SevenNet-0 (machine-learned potential) predicts that tetragonal La$_4$Ni$_6$Pt$_2$SiGe$_7$ [I$\bar{4}$2m] has an arithmetic mean of the Voigt and Reuss shear moduli of 28.58 GPa, a polycrystalline Young's modulus (Hill) of 79.29 GPa, a c$_{11}$ of 142.4 GPa, a c$_{12}$ of 95.07 GPa, a c$_{13}$ of 104.8 GPa and a c$_{33}$ of 171.2 GPa.

DFT (PBEsol) predicts that MnGe2SeTe2 [I4/mmm] (remark: not the ground state) has an arithmetic mean of the Voigt and Reuss shear moduli of 38.82 GPa, a polycrystalline Young's modulus (Hill) of 94.79 GPa, a c$_{11}$ of 105.5 GPa, a c$_{12}$ of 52.13 GPa, a c$_{13}$ of 7.52 GPa and a c$_{33}$ of 164.9 GPa.